Simulation summary

| Compound | Symmetry | Case | Functional | Remark | E − E(P-3m1 ordering) [meV atom⁻¹] |
|---|---|---|---|---|---|
| trigonal CSnTaZr | P3m1 | P3m1 order with 33% unlike pairs | LAK | doubtful: it includes the strain energy of another functional's geometry | 1.308 |
| monoclinic C2TaZr3 | Pm | - | DFT-PBEsol | doubtful: the cells may differ in a second way, such as a distortion that only some of them made, so their differences needn't come from the stated change | -0.340 |
| hexagonal FeMn | P-6m2 | P-6m2 order with 64% unlike pairs | MEAM (force field) | - | 106.7 |
| orthorhombic As2CaCePd2 | Pmma | - | BEEF-vdW | doubtful: it includes the strain energy of another functional's geometry | 14.03 |